First-principles data

The reaction O-H* + AlCl3 → O-AlCl2* + HCl (first ligand exchange) on amorphous HfO2 with 6.7×10¹⁴ OH/cm² (1.19 nm² cell) was studied in r2SCAN+rVV10 (remark: this method missed its lab check on barriers; a higher saddle may lie on the way; a more strongly bound state lies off this path; one patch of a glass that a learned potential made), where its activation energy from the adsorbed state equals 0.90 eV and its max(Ej − Ei) over all states i and later states j of the reaction path, including the desorbed state equals 1.11 eV. The etch step ClF(g) → Cl (on the site's own Si) + F (on the site's own Si), with the surface's Si-Si (the named bond) and Si-F parted (the first reaction of ClF near the Si-Si back bond of (*Si)3SiF) on Si(111):F with one F per top Si (1.15 nm² cell) was studied in RPBE//r2SCAN+rVV10 (remark: r2SCAN+rVV10 missed its lab check on barriers; another bond may react more easily), where its activation energy from the adsorbed state equals 0.54 eV, its ETS relative to the separated reactants equals 0.82 eV, its activation energy of the reverse reaction equals 3.53 eV and its overall energy barrier (largest energy rise from any state to any later state) equals 0.82 eV. The etch step (*Si)SiCl3 + *Ge-Cl → *Si-*Ge + SiCl4(g), where the two that stay were already bonded before the step (SiCl4 leaving, with a neighbour's Cl; once the site has reacted with 2 HCl) on Si0.5Ge0.5(100)-(2×1), with one Cl on each dimer atom (1.22 nm² cell) was studied in RPBE//r2SCAN+rVV10 (remark: r2SCAN+rVV10 missed its lab check on barriers; includes the strain of a crowded layer; one random arrangement of the alloy), where its energy barrier equals 0.62 eV and its reverse activation barrier relative to the adsorbed products equals 1.46 eV. The reaction Ge2H6 → Ge2H5* + H* (with the H going to the surface's N, opening one of the surface's Si-N bonds) on non-crystalline Si3N4 with 4.3 surface NH2 and 4.3 surface NH per square nanometer (1.16 nm² cell) was studied in ωB97M-V//r2SCAN+rVV10 (remark: r2SCAN+rVV10 missed its lab check on barriers; its edge-sharing tetrahedra may be unusually reactive; one patch of a glass that a learned potential made; the slab has a lower form), where its activation barrier from the adsorbed state equals 1.08 eV and its apparent activation energy relative to the separated reactants equals 0.51 eV. The reaction OH* + BuCCH → C6H9* + H2O (BuCCH = 1-hexyne) on methyl-terminated amorphous SiO2 with residual OH (2.8 Si-CH3 and 1.4 OH per nm²), a model of SiOCH (1.45 nm² cell) was studied in ωB97M-V//r2SCAN+rVV10 (remark: r2SCAN+rVV10 missed its lab check on barriers; one patch of a glass that a learned potential made; the slab may have a lower form), where its activation barrier from the adsorbed state equals 2.65 eV and its apparent activation energy relative to the separated reactants equals 1.83 eV. Within rev-vdW-DF2//r2SCAN+rVV10, the reaction C3H8(g) → CH(CH3)2* + H* (dissociative adsorption; CH(CH3)2 goes to the Si atom and H to the C atom) at an atom of a step's edge and a top atom bonded to it (bare Si and bare C) on otherwise H-covered 4H-SiC(000-1) with bilayer steps (2.62 nm² cell) (remark: r2SCAN+rVV10 missed its lab check on barriers) is found to have an activation energy from the adsorbed state of 1.53 eV, a TS energy vs. separated reactants of 1.16 eV, an activation energy of the reverse reaction of 3.27 eV and an overall activation energy, largest rise from any state to a later one of 1.53 eV. The reaction Si-CH3 + H2O → Si-OH + CH4 of one molecule with one Si-CH3 bond in organosilicate glass (SiCOH) with one methyl group to each Si (modelled as Si22C22O33H66) (at the bond with the lowest transition state found) was studied in r2SCAN on r2SCAN+rVV10 geometries (remark: barely checked against measurements; the glass is a bond-switching model; probably about 0.2 eV too low, to judge by coupled cluster on molecules), where its Ea (from the molecule's lowest state next to the bond) equals 1.92 eV. Within r2SCAN+rVV10, the reaction O-H* + HfCp(OMe)3 → O-Hf(C5H5)(OMe)2* + MeOH (HfCp(OMe)3 = (cyclopentadienyl)trimethoxohafnium) on amorphous Al2O3 with 7.2 OH per 100 Å² of surface (1.11 nm² cell) (remark: this method missed its lab check on barriers; a lower path may exist; one patch of a glass that a learned potential made; the slab has a lower form) is found to have an activation barrier from the adsorbed state of 0.25 eV and an apparent activation energy relative to the separated reactants of -1.78 eV. Within HSE06-D3(BJ)//r2SCAN+rVV10, the reaction SiH4(g) → SiH3* + H* (dissociative adsorption) at the two atoms of one dimer (bare Ge and bare Ge) on clean Ge(001)-(2×1) under +1.5% biaxial strain (2.64 nm² cell) (remark: r2SCAN+rVV10 missed its lab check on barriers) is found to have an activation energy from the adsorbed state of 0.64 eV, a TS energy vs. separated reactants of 0.17 eV, an activation energy of the reverse reaction of 1.76 eV and an overall activation energy, largest rise from any state to a later one of 0.64 eV. The reaction CBr4(g) → CBr3* + Br* (dissociative adsorption; CBr3 goes to the As atom and Br to the Ga atom) at two bonded surface atoms (bare Ga and bare As) on bare A face of GaAs(111) reconstructed with 2×2 periodicity (1.66 nm² cell) was studied in RPBE//r2SCAN+rVV10 (remark: r2SCAN+rVV10 missed its lab check on barriers), where its activation energy from the adsorbed state equals 0.16 eV, its TS energy vs. separated reactants equals 0.45 eV and its overall activation energy, largest rise from any state to a later one equals 0.45 eV.